DFT results

| Crystal | Symmetry | Case | Functional | Result |
|---|---|---|---|---|
| cubic Pt | #225 | - | PBEsol | density of states within about 0.2 eV of the Fermi level 1.777 states/eV per atom; mean Fermi velocity 4.329 10⁵ m/s |
| cubic Ta₃HfC₄ | #221 | at 5 GPa | RPBE | density of states within about 0.2 eV of the Fermi level 0.284 states/eV per atom |